First-principles data

HSE06 predicts that the (101) face of Ti3Ru2 intermetallic (P4/mmm, #123) (11.9 Å slab) has a vacuum work function of 3.7 eV.

PBEsol predicts that the (110) face of MgNbOsGa intermetallic (F-43m, #216) (6.6 Å slab) has a surface energy σ of 2.0 J/m².

r2SCAN gives the Ba_Nb defect in Nb (12.5% Ba doping) an electronic density of states near the Fermi level (within about 0.4 eV) of 1.181 states/eV per atom.

vdW-DF-C09 gives the Pb_Bi defect in palladium bismuth antimonide (Pd3Bi3Sb) (R-3, #148) (1/12 substitution) (remark: doubtful: it includes the strain energy of another functional's geometry) a ΔE_sub of 0.0 eV.

rMS-RPBEl gives a neutral Si vacancy (site 1 of 5) in Si5Ge3Sn2 (Imm2) (30-atom cell, from the pure elements) (remark: doubtful: it includes the strain energy of another functional's geometry) an energy of formation of 1.6 eV.

HSE06@PBE gives WMoSSe3 (Pm, #6) a computed E_g (direct) of 1.653 eV.

r2SCAN+D3(BJ) gives the Br_Se defect (next to 3 In) in In3GaSe2S2 (Pm, #6) (25% Br doping) an a-axis lattice constant of 6.732 angstrom, a lattice constant b of 3.866 angstrom, a c lattice constant of 8.570 angstrom, an average distance from the dopant site to its 3 nearest neighbors of 2.856 angstrom and a relative change in mean atomic volume of 0.832 %.

r2SCAN gives Li substituting for Zr (3-fold site) in hexagonal ZrO (P-62m) (1 in 18) an a-axis lattice constant of 5.298 angstrom, a c lattice constant of 3.160 angstrom, an average distance from the dopant site to its 3 nearest neighbors of 2.164 angstrom and a relative change in mean atomic volume of -0.512 %.